An interstitial hydrogen atom paired with aluminum on the zirconium site in monoclinic ZrO2 (charge -1, spin 1/2, about C1 symmetry, nucleus: Zr with 7 O at 2.03 to 2.31 Å, 3.92 Å from the atom with the most spin) was studied in r²SCAN on HSE06 geometries (remark: hardly checked against measurements for such a metal; this charge is never the stable one; the orbital term is left out, and may be large; the isotropic part lacks core polarization; in a test radical the isotropic part was over 25% off the all-electron value), where its axial hyperfine parameter b of ⁹¹Zr (defined by A∥ = a + 2b) equals 1.05 MHz.

Within DD-PBE0 on HSE06 geometries, an oxygen monovacancy paired with tantalum on the hafnium site in ordered Hf0.5Zr0.5O2 [Pc, #7] (polar orthorhombic phase, Hf and Zr in alternate (001) planes, charge -2, spin 1/2, on the O site with 1 Hf and 2 Zr at a mean 2.11 Å, about C1 symmetry, nucleus: Zr with 6 O at 2.16 to 2.46 Å and 1 Ta at 2.83 Å, 2.83 Å from the atom with the most spin) (remark: hardly checked against measurements for such a metal; the isotropic part lacks core polarization) is found to have an axial hyperfine parameter b of ⁹¹Zr (defined by A∥ = a + 2b) of 4.04 MHz.